DFT-PBEsol predicts that orthorhombic PbTiO3 (space group Amm2, orthorhombic) has a calculated minimum vertical band gap of 2.532 eV.

revPBE+D3(BJ) gives an ultrathin sheet of ordered Mg0.5Cd0.5Cl2 an IP of 7.8 eV.

DFT-PBE predicts that InAlSe3 (space group P63/mmc) (remark: doubtful) has a density of electronic states g(E) within roughly 0.2 eV on either side of the Fermi level of 0.010 states/eV per atom.

vdW-DF-cx predicts that orthorhombic IrCu3 (space group Cmmm, orthorhombic) (at 4 gigapascals) has a density of electronic states g(E) within roughly 0.2 eV on either side of the Fermi level of 0.544 states/eV per atom and a Fermi velocity averaged over the Fermi surface of 5.188 10⁵ m/s.